Q: What does SG4 give for Ba3Ga3Ge2SbO14 in P321 (remark: doubtful)?
A: The harmonic mean of the directional hole effective masses is 4.989 m_e.

Task: estimate the r2SCAN+D3(BJ) result for KHBr2 in I4/mcm, No. 140.
Answer: harmonic mean of the directional hole effective masses 1.040 m_e

Task: estimate the AK13 result for Mg5SSe4 in Immm, No. 71.
Answer: harmonic mean of the directional hole effective masses 0.733 m_e

Q: What does r²SCAN give for Cd4SSeTe2 in Cm, No. 8?
A: The harmonic mean of the directional hole effective masses is 0.220 m_e.

Task: estimate the PBEsol+D3(BJ) result for Al3B2As5 in Imm2.
Answer: harmonic mean of the directional hole effective masses 0.236 m_e

Task: estimate the WC result for RbMg4Sb3 in P4/mmm, No. 123.
Answer: harmonic mean of the directional hole effective masses 0.509 m_e

Task: estimate the PBEsol+D3(BJ) result for SrZn2P2 in P-3m1.
Answer: harmonic mean of the directional hole effective masses 0.211 m_e

Task: estimate the TASK result for CaBi2S2O2 in Cm, No. 8.
Answer: harmonic mean of the directional hole effective masses 1.217 m_e